First-principles data

Task: estimate the r2SCAN+SOC result for the (101̄0) facet of dihafnium silicide [P6̄2m] (t_film = 12.5 Å).
Answer: work function φ 3.91 eV

Q: What does optB88-vdW give for ZrBa₂Li₂S₅ [C2/m]?
A: The calculated lowest direct band-gap energy E_dir is 1.345 eV.

Q: What does HISS+SOC give for a (010) film of Tl2Se5 (about 12 Å thick, with Te for the outermost Se)?
A: The calculated electronic band gap is 0.82 eV.

Task: estimate the rev-vdW-DF2 result for the Se_S defect (next to 3 Co and 1 S) in CuCo₃S₈ [R3̄] (sublattice concentration 1/16).
Answer: density of states within about 0.4 eV of the Fermi energy 0.579 states/eV per atom

Task: estimate the r2SCAN+rVV10 result for Sr3NiAg [P-1].
Answer: density of states within about 0.4 eV of the Fermi energy 0.821 states/eV per atom

Q: What does DFT-HSE06 give for the (001) facet of nickel metasilicate [C2/c] (t_film = 4.9 Å)?
A: The net magnetization is 0.40 Bohr magnetons per atom.

Task: estimate the r2SCAN+D3(BJ) result for the V_Hf⁰ defect (site 2 of 3) in Hf₃Se₂Te₄ [P3m1] (36-atom supercell, referenced to the pure elements).
Answer: defect formation energy 5.07 eV

Q: What does DFT-PBEsol give for CoRhAs2 [P21/m]?
A: The formation energy per atom is -0.43 eV per atom.